First-principles data

crystal; space group; case; functional; remark; result
Pt1 Zn1 Zr4; C2/m; (100) face, 16.3 Å thick film; DFT-PBEsol; -; near-Fermi-level density of states (DOS, window half-width ≈ 0.2 eV) 1.113 states/eV per atom
Fe3 Pt1; -; (111) slab, ca. 11 Å thick, outermost iron exchanged for manganese; revPBE; -; net spin moment 2.43 Bohr magnetons per atom
Al10 C3 Ga2; C2; -; DFT-PBE; -; "average distance between each Ga atom and its closest neighbour 2.435 Å; average distance between each Al atom and its closest neighbour 2.240 Å"
CoPdNi; I4mm; (110) surface, 5.5 Å film; DFT-PBEsol; -; specific surface energy 2.28 J/m²
FeCoAs2; Pmn21; (100) surface, 6.8 Å film; DFT-PBE; doubtful; near-Fermi-level density of states (DOS, window half-width ≈ 0.2 eV) 1.127 states/eV per atom
β-Si3N4; P63/m; Sb substituting for Si, 1 in 12; DFT-PBE; -; "length of lattice vector a 7.763 Å; c lattice constant 2.986 Å; average of the 4 shortest interatomic distances from the doping site 2.051 Å; volume change per atom 4.600 %"
Al1 Lu1 O3; R-3c; -; DFT-PBE; -; ΔEf -3.32 eV atom⁻¹
Co1 Ni1 Si4; R-3m; Va_Co×, 24-atom simulation cell, with respect to the elemental phases; MACE-MPA-0 (machine-learned potential); -; ΔEf 2.93 eV